Crystal	Symmetry	Method	Result
tetragonal CrPdPt6	P4/mmm, #123	r2SCAN	3d-projected electron count per Cr site in the occupied bands 4.8; centroid of the occupied Cr 3d PDOS (EF = 0) -2.28 eV; 4d-projected electron count per Pd site in the occupied bands 9.3; centroid of the occupied Pd 4d PDOS (EF = 0) -2.74 eV; 5d-projected electron count per Pt site in the occupied bands 8.9; centroid of the occupied Pt 5d PDOS (EF = 0) -3.51 eV
trigonal AcSiBO5	P3121, #152	r2SCAN	6d-projected electron count per Ac site in the occupied bands 1.0; mean energy of the filled actinium 6d states measured from the valence band edge -2.84 eV; 5f-projected electron count per Ac site in the occupied bands 0.4; mean energy of the filled actinium 5f states measured from the valence band edge -2.28 eV; 3p-projected electron count per Si site in the occupied bands 0.9; mean energy of the filled silicon 3p states measured from the valence band edge -4.20 eV
tetragonal LaTe2O5Br	I4/mmm, #139	r2SCAN+rVV10	5d-projected electron count per La site in the occupied bands 1.1; mean energy of the filled lanthanum 5d states measured from the valence band edge -3.33 eV; 4f-projected electron count per La site in the occupied bands 0.2; mean energy of the filled lanthanum 4f states measured from the valence band edge -2.30 eV; 5s-projected electron count per Te site in the occupied bands 1.5; mean energy of the filled tellurium 5s states measured from the valence band edge -8.84 eV
BaCa2IrO5	Immm	r2SCAN	5p-projected electron count per Ba site in the occupied bands 5.9; centroid of the occupied Ba 5p PDOS (EF = 0) -12.52 eV; 5d-projected electron count per Ir site in the occupied bands 6.7; centroid of the occupied Ir 5d PDOS (EF = 0) -3.84 eV; 2p-projected electron count per O site in the occupied bands 5.2; centroid of the occupied O 2p PDOS (EF = 0) -3.64 eV
monoclinic Ti6C2ON3	C2/m, #12	r2SCAN	2p-projected electron count per N site in the occupied bands 4.2; centroid of the occupied N 2p PDOS (EF = 0) -5.34 eV
IrInSb	F-43m	r2SCAN	5d-projected electron count per Ir site in the occupied bands 8.3; centroid of the occupied Ir 5d PDOS (EF = 0) -2.58 eV; 5s-projected electron count per In site in the occupied bands 1.2; centroid of the occupied In 5s PDOS (EF = 0) -5.97 eV; 5p-projected electron count per In site in the occupied bands 1.9; 5s-projected electron count per Sb site in the occupied bands 1.5
tetragonal CsBa2Fe2F11	I4/mmm, #139	r2SCAN+U	5p-projected electron count per Cs site in the occupied bands 6.0; mean energy of the filled cesium 5p states measured from the valence band edge -4.74 eV; 5p-projected electron count per Ba site in the occupied bands 6.0; mean energy of the filled barium 5p states measured from the valence band edge -9.35 eV; 3d-projected electron count per Fe site in the occupied bands 5.5; mean energy of the filled iron 3d states measured from the valence band edge -5.08 eV
Mg8NiAg2	C2/m	r2SCAN	3d-projected electron count per Ni site in the occupied bands 9.2; centroid of the occupied Ni 3d PDOS (EF = 0) -1.49 eV; 4d-projected electron count per Ag site in the occupied bands 9.9; centroid of the occupied Ag 4d PDOS (EF = 0) -5.46 eV
rhombohedral Mg4Pd2Pt	R-3m, #166	r2SCAN	4d-projected electron count per Pd site in the occupied bands 9.7; centroid of the occupied Pd 4d PDOS (EF = 0) -3.14 eV; 5d-projected electron count per Pt site in the occupied bands 9.5; centroid of the occupied Pt 5d PDOS (EF = 0) -3.21 eV
monoclinic Ca16Mg12Al	Cm, #8	r2SCAN	3p-projected electron count per Al site in the occupied bands 3.7; centroid of the occupied Al 3p PDOS (EF = 0) -1.42 eV
tetragonal KBaTaO4	I4mm, #107	r2SCAN	3p-projected electron count per K site in the occupied bands 6.0; mean energy of the filled potassium 3p states measured from the valence band edge -11.77 eV; 5p-projected electron count per Ba site in the occupied bands 5.9; mean energy of the filled barium 5p states measured from the valence band edge -10.63 eV; 5d-projected electron count per Ta site in the occupied bands 2.4; mean energy of the filled tantalum 5d states measured from the valence band edge -3.45 eV
monoclinic PdGa2Al8	C2/m, #12	r2SCAN	3p-projected electron count per Al site in the occupied bands 2.0; centroid of the occupied Al 3p PDOS (EF = 0) -4.64 eV
hexagonal YPtGe	P-6m2, #187	r2SCAN	4d-projected electron count per Y site in the occupied bands 2.0; centroid of the occupied Y 4d PDOS (EF = 0) -2.98 eV; 5d-projected electron count per Pt site in the occupied bands 9.0; centroid of the occupied Pt 5d PDOS (EF = 0) -3.59 eV; 4s-projected electron count per Ge site in the occupied bands 1.4; centroid of the occupied Ge 4s PDOS (EF = 0) -9.12 eV
tetragonal AgInGeSe4	I-4, #82	r2SCAN+rVV10	4d-projected electron count per Ag site in the occupied bands 9.8; mean energy of the filled silver 4d states measured from the valence band edge -2.89 eV; 5s-projected electron count per In site in the occupied bands 1.0; mean energy of the filled indium 5s states measured from the valence band edge -5.95 eV; 5p-projected electron count per In site in the occupied bands 1.6; 4s-projected electron count per Ge site in the occupied bands 1.3
Sc(TeO3)Cl	Pnma	r2SCAN	3d-projected electron count per Sc site in the occupied bands 1.2; mean energy of the filled scandium 3d states measured from the valence band edge -2.51 eV; 5s-projected electron count per Te site in the occupied bands 1.3; mean energy of the filled tellurium 5s states measured from the valence band edge -7.65 eV; 5p-projected electron count per Te site in the occupied bands 1.9; mean energy of the filled tellurium 5p states measured from the valence band edge -3.81 eV
monoclinic Sr2CePaO6	P21/c, #14	r2SCAN	5f-projected electron count per Pa site in the occupied bands 1.5; mean energy of the filled protactinium 5f states measured from the valence band edge -4.80 eV; 2p-projected electron count per O site in the occupied bands 4.9; mean energy of the filled oxygen 2p states measured from the valence band edge -4.99 eV
orthorhombic Ti3SnH2	Ama2, #40	r2SCAN	3d-projected electron count per Ti site in the occupied bands 3.0; centroid of the occupied Ti 3d PDOS (EF = 0) -1.63 eV; 5s-projected electron count per Sn site in the occupied bands 1.4; centroid of the occupied Sn 5s PDOS (EF = 0) -8.06 eV; 5p-projected electron count per Sn site in the occupied bands 3.2; centroid of the occupied Sn 5p PDOS (EF = 0) -2.83 eV
hexagonal Ca3Mg2Ag3	P63/mcm, #193	r2SCAN	4d-projected electron count per Ag site in the occupied bands 9.9; centroid of the occupied Ag 4d PDOS (EF = 0) -5.17 eV
Rb4SnSiSe6	P1	r2SCAN+rVV10	4p-projected electron count per Rb site in the occupied bands 6.0; mean energy of the filled rubidium 4p states measured from the valence band edge -10.22 eV; 5s-projected electron count per Sn site in the occupied bands 1.2; mean energy of the filled tin 5s states measured from the valence band edge -7.69 eV; 5p-projected electron count per Sn site in the occupied bands 2.1; 3p-projected electron count per Si site in the occupied bands 2.3
monoclinic K3NaCe2S6	C2/m, #12	r2SCAN+rVV10	3p-projected electron count per K site in the occupied bands 6.0; mean energy of the filled potassium 3p states measured from the valence band edge -12.34 eV; 5d-projected electron count per Ce site in the occupied bands 2.1; 4f-projected electron count per Ce site in the occupied bands 1.0; mean energy of the filled cerium 4f states measured from the valence band edge -0.34 eV; 3p-projected electron count per S site in the occupied bands 4.8
monoclinic Ac2ScInO6	P21/c, #14	r2SCAN	6d-projected electron count per Ac site in the occupied bands 1.1; mean energy of the filled actinium 6d states measured from the valence band edge -2.18 eV; 5f-projected electron count per Ac site in the occupied bands 0.4; mean energy of the filled actinium 5f states measured from the valence band edge -1.76 eV; 2p-projected electron count per O site in the occupied bands 4.9; mean energy of the filled oxygen 2p states measured from the valence band edge -1.62 eV
Mg5In2Sn	I4/mmm	r2SCAN	5p-projected electron count per Sn site in the occupied bands 4.1; centroid of the occupied Sn 5p PDOS (EF = 0) -2.86 eV
orthorhombic LuAc2SbO7	Imma, #74	r2SCAN	5f-projected electron count per Ac site in the occupied bands 0.4; mean energy of the filled actinium 5f states measured from the valence band edge -2.04 eV; 5s-projected electron count per Sb site in the occupied bands 0.7; mean energy of the filled antimony 5s states measured from the valence band edge -7.98 eV; 5p-projected electron count per Sb site in the occupied bands 1.1; mean energy of the filled antimony 5p states measured from the valence band edge -4.59 eV
orthorhombic HfP2	Pnma, #62	r2SCAN	5d-projected electron count per Hf site in the occupied bands 3.1; centroid of the occupied Hf 5d PDOS (EF = 0) -4.19 eV; 3p-projected electron count per P site in the occupied bands 3.5; centroid of the occupied P 3p PDOS (EF = 0) -4.29 eV
tetragonal Co2ZnAl3	P4/mmm, #123	r2SCAN	3d-projected electron count per Co site in the occupied bands 8.1; centroid of the occupied Co 3d PDOS (EF = 0) -2.07 eV; 3d-projected electron count per Zn site in the occupied bands 9.9; centroid of the occupied Zn 3d PDOS (EF = 0) -8.36 eV; 3p-projected electron count per Al site in the occupied bands 2.5; centroid of the occupied Al 3p PDOS (EF = 0) -4.55 eV
orthorhombic Y3Pd4In4	Immm, #71	r2SCAN	5p-projected electron count per In site in the occupied bands 2.2; centroid of the occupied In 5p PDOS (EF = 0) -2.83 eV
Rb3Y2PaTe6	C2/m	r2SCAN+rVV10	4p-projected electron count per Rb site in the occupied bands 6.0; centroid of the occupied Rb 4p PDOS (EF = 0) -12.89 eV; 4d-projected electron count per Y site in the occupied bands 1.8; 6d-projected electron count per Pa site in the occupied bands 2.3; 5f-projected electron count per Pa site in the occupied bands 2.0; centroid of the occupied Pa 5f PDOS (EF = 0) -0.80 eV
tetragonal Hf4CoPd	P4/mcc, #124	r2SCAN	5d-projected electron count per Hf site in the occupied bands 3.0; centroid of the occupied Hf 5d PDOS (EF = 0) -1.81 eV; 3d-projected electron count per Co site in the occupied bands 7.9; centroid of the occupied Co 3d PDOS (EF = 0) -2.20 eV; 4d-projected electron count per Pd site in the occupied bands 9.2; centroid of the occupied Pd 4d PDOS (EF = 0) -4.11 eV
monoclinic Tl2Ho2USe6	C2/m, #12	r2SCAN+rVV10	6s-projected electron count per Tl site in the occupied bands 1.9; mean energy of the filled thallium 6s states measured from the valence band edge -4.61 eV; 6p-projected electron count per Tl site in the occupied bands 0.9; 5d-projected electron count per Ho site in the occupied bands 1.8; 6d-projected electron count per U site in the occupied bands 2.4; 5f-projected electron count per U site in the occupied bands 2.9
tetragonal Sc5Au4Zn	P4/mmm, #123	r2SCAN	3d-projected electron count per Sc site in the occupied bands 1.9; centroid of the occupied Sc 3d PDOS (EF = 0) -2.28 eV; 5d-projected electron count per Au site in the occupied bands 9.6; centroid of the occupied Au 5d PDOS (EF = 0) -5.25 eV; 3d-projected electron count per Zn site in the occupied bands 9.9; centroid of the occupied Zn 3d PDOS (EF = 0) -7.31 eV
orthorhombic LaSnBi3	Pbcm, #57	r2SCAN+rVV10	5d-projected electron count per La site in the occupied bands 2.2; 4f-projected electron count per La site in the occupied bands 0.2; centroid of the occupied La 4f PDOS (EF = 0) -1.42 eV; 5s-projected electron count per Sn site in the occupied bands 1.8; centroid of the occupied Sn 5s PDOS (EF = 0) -6.50 eV; 5p-projected electron count per Sn site in the occupied bands 2.2
tetragonal RbNa2Cd2F7	I4/mmm, #139	r2SCAN	4p-projected electron count per Rb site in the occupied bands 6.0; mean energy of the filled rubidium 4p states measured from the valence band edge -8.14 eV; 4d-projected electron count per Cd site in the occupied bands 9.9; mean energy of the filled cadmium 4d states measured from the valence band edge -5.21 eV; 2p-projected electron count per F site in the occupied bands 5.8; mean energy of the filled fluorine 2p states measured from the valence band edge -1.95 eV